Computed values

We ran DFT-HSE06 on Al substituting for In (site 1 of 2) in CdIn2S2Se2 (C2) (1 in 10) and found that its lattice parameter a is 8.161 Å, its b is 11.38 Å, its c is 5.795 Å, its average bond length at the dopant site (4 nearest neighbors) is 2.342 Å and its lattice volume change on a per-atom basis is -1.527 %.
When Zr substituting for Sn (Zr_Sn) in trigonal Hf2SnSSe5 (P3m1, #156) (sublattice concentration 1/4) is calculated with r²SCAN+D3(BJ), the lattice parameter a is 3.755 Å, the c is 18.54 Å, the average bond length at the dopant site (6 nearest neighbors) is 2.695 Å and the lattice volume change on a per-atom basis is -0.045 %.
When hexagonal InGaS2 (P6_3mc, #186) is calculated with r²SCAN+D3(BJ), the lattice parameter a is 3.712 Å, the c is 15.96 Å, the crystal density is 4.336 g/cm3, the mean NN distance is 2.427 Å and the average layer-to-layer distance is 7.982 Å.
When Sn substituting for Co (Sn_Co) in cubic MnCo2Ge (Fm-3m, #225) (sublattice concentration 1/16) is calculated with DFT-r2SCAN, the lattice parameter a is 5.795 Å, the average bond length at the dopant site (8 nearest neighbors) is 2.693 Å and the lattice volume change on a per-atom basis is 5.907 %.
When In4GaTe3Se2 (Cm) is calculated with DFT-PBEsol, the lattice parameter a is 7.300 Å, the b is 4.215 Å and the c is 17.34 Å.
We ran DFT-r2SCAN on Ir substituting for Co (Ir_Co) in tetragonal MnCoGa2 (P4/mmm, #123) (sublattice concentration 1/8) (remark: doubtful) and found that its lattice parameter a is 2.817 Å, its c is 6.542 Å, its average bond length at the dopant site (12 nearest neighbors) is 2.639 Å and its lattice volume change on a per-atom basis is 1.464 %.
When orthorhombic scandium monogermanide (Pnma, #62) is calculated with DFT-r2SCAN, the lattice parameter a is 7.484 Å, the b is 3.750 Å and the c is 5.427 Å.
We ran DFT-r2SCAN on beta-Ti3Au (Pm-3n) and found that its lattice parameter a is 5.085 Å. In the lab, Ti3Au (Pm-3n) shows a = 5.1 Å (cP8).
We ran DFT-r2SCAN on Mn substituting for Ni (Mn_Ni) (site 1 of 4) in monoclinic Ti4Ni4Ge3Si5 (Pm, #6) (sublattice concentration 1/8) and found that its lattice parameter a is 5.817 Å, its b is 3.005 Å, its c is 13.10 Å, its average bond length at the dopant site (6 nearest neighbors) is 2.434 Å and its lattice volume change on a per-atom basis is -0.096 %.
We ran DFT-PBEsol on Ga substituting for Ge (Ga_Ge) in hexagonal Mn2Ge (P6_3/mmc, #194) (sublattice concentration 1/12) and found that its lattice parameter a is 4.113 Å, its c is 4.982 Å, its average bond length at the dopant site (11 nearest neighbors) is 2.577 Å and its lattice volume change on a per-atom basis is 0.251 %.
We ran DFT-r2SCAN on Ti2Se (C2/m) and found that its lattice parameter a is 13.86 Å, its b is 3.449 Å, its c is 9.117 Å, its crystal density is 5.326 g/cm3, its mean NN distance is 2.609 Å and its ∠(a, c) of the conventional cell is 90.98 degrees.
We ran DFT-r2SCAN on SrCa2Pd2 (P4/mbm) and found that its lattice parameter a is 7.980 Å and its c is 4.200 Å.